Calculated properties

stibnite antimony(III) sulfide, Mn replacing Sb (5-fold site), 1 in 16
functional: r²SCAN+rVV10
M_tot per cell: 4 Bohr magnetons
highest spin moment of any atom: 3.737 Bohr magnetons

AlBInP3 [P3m1]
functional: GW (G0W0@r²SCAN)
computed band gap E_g: 0.95 eV

CCr2Sc2Si2 [C2/m]
functional: DFT-LDA
average DOS within approximately ±0.2 eV of the Fermi level: 0.387 states/eV per atom

AlAs5Ga2In2 [I-4m2], (100)-oriented surface, 4.1 Å film
functional: hybrid DFT (HSE06)
computed E_g^dir: 2.032 eV